Computed values

Within B3PW91, ordered Cs1.5Rb0.5NaSb (space group P3m1) is found to have a theoretical bandgap of 1.33 eV.